According to GGA-PBEsol, orthorhombic Cu1 P3 Si2 [Imm2, orthorhombic] (-1% (100) biaxial strain) has a strain energy of 2.389 meV per atom and an average in-plane stress (tensile positive) of -2.131 GPa.
According to PET-OMat-S+D3(BJ) (machine-learned potential), monoclinic Hf1 S3 [P21/m, monoclinic] ([100] axis strained uniaxially by +3%) has a strain energy of 5.918 meV per atom and a uniaxial stress (+ tensile, − compressive) of 3.037 GPa.
According to r²SCAN, SrV2O6 [C2/m] (+1.6% biaxial strain in the (010) plane) has a strain energy of 1.633 meV per atom and an average in-plane stress (tensile positive) of 1.166 GPa.
At the LDA level, cubic Co1 Si1 V1 [F-43m, cubic] (+2.4% (001) biaxial strain) shows a strain energy of 17.07 meV per atom and an average in-plane stress (tensile positive) of 8.893 GPa.